Compound	Symmetry	System	Theory	Remark	Result	lab value
hexagonal K$_6$MnTe$_4$	P6$_3$mc	-	r2SCAN+rVV10	-	net magnetic moment 0.00 μB/atom	-
kyawthuite (bismuth antimonate)	-	-	r2SCAN	-	density 8.31 g/cm³; energy above competing phases -73 meV/atom; cohesive energy 4.21 eV/atom	-
monoclinic SrCu$_2$ThTe$_4$	C2/m	-	HSEsol	-	net magnetic moment 0.00 μB/atom	-
triclinic Nb$_2$O$_2$BrF$_5$	P1	-	r2SCAN+rVV10	-	formation energy -2.92 eV/atom	-
monoclinic Dy$_2$CoCrO$_6$	P2$_1$/c	-	r2SCAN	4f moments left out	net magnetic moment 0.00 μB/atom	-
rhombohedral LiMnFeF$_6$	R3	-	r2SCAN+U	-	formation energy -2.86 eV/atom	-
tetragonal actinium oxybromide	P4/nmm	-	r2SCAN+rVV10	-	density 7.77 g/cm³; energy above competing phases -215 meV/atom; cohesive energy 6.07 eV/atom	density = 7.9 g/cm³ (tetragonal, 298 K)
Th2Co9Ni8	R-3m	transition: Curie	r2SCAN linear response, mean field	-	mean-field Curie temperature by linear response 2114 K	-
tetragonal Bi$_3$O$_4$Cl	P4/mmm	-	PBE	-	formation energy -1.23 eV/atom	-
cubic barium zirconate	-	-	PBE	-	bulk modulus 150 GPa	-
MnAs2	P21/c	-	r2SCAN	-	net magnetic moment 1.01 μB/atom	-
rhombohedral ordered Mg$_{0.5}$Zn$_{0.5}$S	R-3m	-	HSEsol	-	formation energy -1.14 eV/atom	-
monoclinic Ca$_2$VWO$_6$	P2$_1$/c	-	r2SCAN+rVV10	-	net magnetic moment 0.00 μB/atom	-
tetragonal Ba$_4$CaSn$_3$	I4/mcm	-	r2SCAN	-	density 4.68 g/cm³; energy above competing phases 38 meV/atom; cohesive energy 3.27 eV/atom	-
tetragonal FeClF$_2$	P4$_2$/mnm	element: Fe	r2SCAN+U+V (U and V by linear response)	-	largest moment of an atom by r2SCAN+U+V 4.04 μB	-
RbNiF4	P4/mmm	-	r2SCAN+U	the magnetic order is undecided	largest atomic moment 0.87 μB; magnetisation 0.00 T	-
orthorhombic RbZn$_3$Sb$_3$	Fmmm	-	r2SCAN	-	net magnetic moment 0.00 μB/atom	-
tetragonal ZrCuSiAs	P4/nmm	-	r2SCAN	-	density 6.62 g/cm³; energy above competing phases 14 meV/atom; cohesive energy 4.96 eV/atom; states at Fermi level 0.15 per eV per atom	-
orthorhombic MnGa$_2$As$_3$	Imm2	-	r2SCAN	-	theoretical band gap 0.00 eV	-
TmAg3Zn2	C2221	-	r2SCAN	-	volume 17.5 Å³/atom	-
hexagonal BaMgTiO$_4$	P6$_3$	-	r2SCAN	-	density 3.93 g/cm³; energy above competing phases 95 meV/atom; cohesive energy 6.02 eV/atom	-
rhombohedral Na$_5$Pu$_3$O$_{12}$	R3	-	r2SCAN	-	volume 13.8 Å³/atom	-
SrCaCu	Pnma	-	r2SCAN	-	volume 34.4 Å³/atom	-
cubic Be$_3$Sc$_2$F$_{12}$	P2$_1$3	-	PBE0	-	volume 15.5 Å³/atom	-